Simulation summary

crystal & symmetry & case & functional & result \\
\hline
Pa3Ru7P4 & C2/m & - & DFT (r2SCAN) & principal plasma energy ratio ħω_p,mid/ħω_p,max 0.74; α_sol (flat surface) 44 %; light transmittance τv of a layer of thickness 200 nm under daylight illumination 0.00 %; −Re(ε)/Im(ε) at a wavelength of 555 nm 0.00; R(555 nm) 54 %; polarization-dependent reflectance difference (555 nm) 4 points \\
Rb2DyP5O15 & Cc, #9 & - & DFT (r2SCAN) & r2SCAN electronic dielectric constant 2.55 \\
SrMg3GeN4 & Cm & - & DD-RSH-CAM with spin-orbit coupling & calculated energy gap 3.0 eV \\
Ca3SnTe4(111) surface & P4/mmm, #123 & - & r2SCAN+rVV10 & surface energy σ 0.5 J/m2 \\
Ba3Ge2N2 & P21/m, #11 & - & DFT (r2SCAN) & principal plasma energy ratio ħω_p,mid/ħω_p,max 0.19; α_sol (flat surface) 69 %; light transmittance τv of a layer of thickness 10 nm under daylight illumination 47 %; −Re(ε)/Im(ε) at a wavelength of 633 nm 0.00; R(633 nm) 33 %; polarization-dependent reflectance difference (633 nm) 13 points \\
Cu2TeS2 & C2/m, #12 & - & r2SCAN+rVV10 & calculated density 5.88 g/cm3; E_hull (compound itself excluded from the hull) 234 meV/atom; cohesive energy per atom 3.38 eV per atom; electronic density of states at the Fermi level N(EF) 0.23 per eV per atom \\
K3BiAs6Se12 & P-3, #147 & - & r2SCAN+rVV10 & formation energy -0.5 eV per atom \\
AgCd2GaSe2S2(11-1) surface & Cm, #8 & - & r2SCAN+rVV10 & surface energy σ 0.4 J/m2 \\
ordered ZnSe0.2S0.8 & I-4, #82 & temperature: 300 & Boltzmann equation in r2SCAN & lattice thermal conductivity (κxx + κyy + κzz)/3 at room temperature (r2SCAN, BTE) 23.14 W m-1 K-1; r2SCAN BTE phonon thermal conductivity κph in the direction of poorest heat conduction at room temperature 21.85 W m-1 K-1; lattice thermal conductivity anisotropy ratio κ_max/κ_min at room temperature (BTE, r2SCAN) 1.09; mean ratio of phonon line width to phonon frequency at room temperature (DFT-BTE, r2SCAN) 1.55 %; fraction of the phonon thermal conductivity carried by interband tunneling at room temperature (r2SCAN BTE) 0.76 % \\
Sb2AsSe2 & C2/m, #12 & - & a fit to the RPA's screening (on r2SCAN's bands) & inverse screening radius 1.21 Å⁻¹ \\
MgTiN2 & R-3m, #166 & - & DD-r2SCANH & calculated energy gap 1.2 eV \\
CuMgInTe3 & Cm, #8 & - & DFT (r2SCAN) & r2SCAN electronic dielectric constant 8.46 \\